Simulation summary

| Compound | Method | Remark | Result |
|---|---|---|---|
| hexagonal dihafnium sulfide (0001)/tetragonal calcium hydride iodide (001) Schottky contact | r²SCAN+rVV10 with HSE06 band edges | this method failed a lab check: a barrier's change between two metals on one substrate | electron barrier height 0.735 eV; hole barrier height 3.18 eV |
| cubic strontium oxide (100)/cubic lead telluride (100) junction | r²SCAN+rVV10 with HSE06 band edges | - | valence band offset (SrO relative to PbTe) -1.17 eV; conduction band offset (SrO relative to PbTe) 3.22 eV |